First-principles data

MgYPt₂, (110)-cut slab, about 7 Å thick by rev-vdW-DF2 (remark: doubtful) -> electronic density of states near the Fermi level (within about 0.2 eV) 0.305 states/eV per atom
AcCuTeO₆ (space group P312) by BEEF-vdW (remark: doubtful) -> directionally averaged hole effective mass (harmonic mean) 4.678 mₑ
Fe₃PdNi₆ (space group P2₁/m), (100)-oriented surface, 12.6 Å film by PBEsol -> total magnetic moment per atom 1.27 Bohr magnetons per atom
SiSn (space group Pmna), (100)-oriented surface, 8.3 Å film, hydrogen-capped by HSEsol+SOC -> calculated Eg (direct) 1.260 eV